Simulation summary

Task: estimate the binary-encounter-Bethe (BEB) theory on Hartree-Fock orbitals with an ωB97M-V threshold result for gaseous V(SiH3)Cl3 (name: trichloro(silyl)vanadium) (remark: not checked against measurements; Hartree-Fock's electronic state may differ from DFT's).
Answer: peak total electron-impact ionization cross section 15.8 Å² and electron energy at the peak of the ionization cross section 72 eV